{"compound": "tetragonal germania", "system": "V_Ge, charge -2, spin 1, about Ci symmetry, nucleus: Ge with 6 O at 1.87 to 1.94 Å, 3.27 Å from the atom with the most spin, mean of 2 alike", "method": "PBEsol on HSE06 geometries", "⁷³Ge quadrupolar coupling constant [MHz]": 15.9, "spin-up minus spin-down electron count in the atom's Voronoi cell [electrons]": -0.001}
{"compound": "low quartz (silicon dioxide)", "system": "Ge_Si–O_i complex, charge -1, spin 1/2, about C1 symmetry, nucleus: Ge with 5 O at 1.76 to 1.91 Å, part of the defect, 1.91 Å from the atom with the most spin", "method": "HSE06 hybrid DFT", "⁷³Ge quadrupolar coupling constant [MHz]": -17.5, "ηQ": 0.79, "spin-up minus spin-down electron count in the atom's Voronoi cell [electrons]": -0.018, "s-projected spin magnetization within the atom's PAW sphere [electrons]": -0.012, "PAW-sphere p spin population of the atom [electrons]": -0.012, "d contribution to the site's PAW-sphere spin magnetisation [electrons]": 0.004}